With PBEsol on HSE06 geometries, we obtain for the zirconium vacancy in m-zirconia (charge -1, spin 1/2, about C1 symmetry, nucleus: Zr with 7 O at 2.06 to 2.28 Å, 5.8 Å from the atom with the most spin) (remark: the state is in doubt; the isotropic part is numerically unsure by about 3 MHz; the isotropic part lacks core polarization) an isotropic ⁹¹Zr HFCC of -1.27 MHz.